DFT results

According to DFT-PBE, a sheet of Fe2PCl (-0.5% uniaxial strain along a shortest lattice vector) has a mean density of states in a window of roughly ±0.2 eV centred on E$_{F}$ of 0.566 states/eV per atom, a near-E$_{F}$ spin polarization of -4.39 %, a largest atomic spin magnetic moment of 2.562 μ_B, a strain energy E$_{s}$ of 0.009 meV/atom and a uniaxial stress as force per unit width (positive for tension) of -0.001 N/m.
At the rev-vdW-DF2 level, TaMoSe$_{4}$ (#187) (uniaxially strained by +3% along [11$\bar{2}$0]) shows a mean density of states in a window of roughly ±0.2 eV centred on E$_{F}$ of 0.440 states/eV per atom.
According to DFT-PBEsol, Ti$_{3}$NbSi$_{4}$ (#47) has a mean density of states in a window of roughly ±0.2 eV centred on E$_{F}$ of 0.587 states/eV per atom.
At the LDA (VWN) level, Fe$_{5}$Co$_{3}$PtNi (#38) shows a mean density of states in a window of roughly ±0.2 eV centred on E$_{F}$ of 1.243 states/eV per atom, a near-E$_{F}$ spin polarization of -13.55 % and a largest atomic spin magnetic moment of 2.521 μ_B.
At the DFT (r2SCAN) level, MnFeNi$_{6}$ (#123) (uniaxially strained by +3% along [001]) shows a mean density of states in a window of roughly ±0.2 eV centred on E$_{F}$ of 0.464 states/eV per atom, a near-E$_{F}$ spin polarization of -39.83 % and a largest atomic spin magnetic moment of 3.532 μ_B.
According to PW91, TiGa$_{3}$O$_{6}$ (#146) has a mean density of states in a window of roughly ±0.2 eV centred on E$_{F}$ of 0.399 states/eV per atom, a near-E$_{F}$ spin polarization of 93.48 % and a largest atomic spin magnetic moment of 0.670 μ_B.
According to DFT-PBE, InVSi2S2 (P4mm) has a mean density of states in a window of roughly ±0.2 eV centred on E$_{F}$ of 0.484 states/eV per atom, a near-E$_{F}$ spin polarization of 44.22 % and a largest atomic spin magnetic moment of 0.726 μ_B.
According to DFT-PBE, TaTi3Si4 (Pmmm) (+1.5% biaxial strain in the (001) plane) has a mean density of states in a window of roughly ±0.2 eV centred on E$_{F}$ of 0.615 states/eV per atom.